[r²SCAN+rVV10] amorphous Si3N4 surface with 4.3 NH2 nm⁻² and 4.3 NH nm⁻², reaction Mo(CO)6 → Mo(CO)5* + CO at a full inhibitor layer of HCOOH (bound by HCOOH + NH2* → CHO2* + NH3; 4.3 per nm²), less one molecule per cell,, 1.16 nm² cell (remark: one patch of a glass that a learned potential made; the slab has a lower form): Mo–N distance between the reacting atoms in the transition state = 2.95 angstrom, Mo–C distance between the reacting atoms in the transition state = 2.83 angstrom